First-principles data

the Rh-Ni-Al compound RhNi2Al3 (No. 123) was studied in DFT-r2SCAN, where its density of states N(E) averaged over approximately EF ± 0.2 eV equals 0.377 states/eV per atom, its polarization-averaged intraband plasma energy equals 5.798 eV, its intraband plasma frequency ωp (E ∥ ab) equals 5.799 eV, its Drude plasma energy ħω_p along the c axis equals 5.794 eV, its ⟨ρλ⟩ (orientational average) equals 10.09 10⁻¹⁶ Ω m² and its basal-plane ρλ equals 10.23 10⁻¹⁶ Ω m². Within DFT-PBEsol, Mo2TiSi3 (molybdenum titanium silicide) (No. 38) (-0.75% strain applied along the [010] axis) (remark: without LO-TO splitting) is found to have a highest Γ-point phonon frequency of 396 cm^-1.